Computed values

## tetragonal MgZn₄SSe₄ in I4̄m2, #119, -2% axial strain in the [001] direction
PBEsol results
strain energy E_s: 1.269 meV/atom
uniaxial tensile stress (negative in compression): -0.884 GPa

## monoclinic TlCdFBr₂ in P2₁/m, #11, under biaxial strain of -0.5% in the (001) plane
r2SCAN+rVV10 results
strain energy E_s: 0.169 meV/atom
mean in-plane stress σ_∥ (positive = tensile): -0.199 GPa